DFT results

[HISS] diamond cubic Si [Fd-3m], Pt on Si's site next to interstitial Na, net spin 1 μB at charge +2 and 0 μB at charge +1 (remark: the spin is unsure; the pair isn't bound at some charges; such values missed their lab check): Eem^vert (e⁻ capture, initial q = +2) = 1.16 eV, E_abs for hole photoemission to the valence band from q = +2 (vertical) = 0.26 eV